Calculated properties

Within DFT (r2SCAN), Li2Pb3PaS6 (space group C2/m) is found to have a nearest neighbours (Li–S) of 2.71 Å, a nearest neighbours (Pa–S) of 2.74 Å and a nearest neighbours (Pb–S) of 2.89 Å. tetragonal TaTiGe2As2 (space group #99) was studied in DFT (r2SCAN), where its reflectance (450 nm) equals 51 %, its reflectance (550 nm) equals 48 %, its reflectance (633 nm) equals 48 % and its reflectance (650 nm) equals 47 %. Within r2SCAN+rVV10, orthorhombic K3P11 (space group #60) is found to have an energy above hull of 0.0 meV/atom, a cohesive energy of 3.36 eV/atom and a density of 2.05 g/cm³. trigonal Pd2CuTe6 (space group #162) was studied in r2SCAN+rVV10, where its absorption of a small sphere in water (400 to 700 nm) equals 14 μm²/μm³ and its absorption of a small sphere in water (700 to 1350 nm) equals 2.5 μm²/μm³.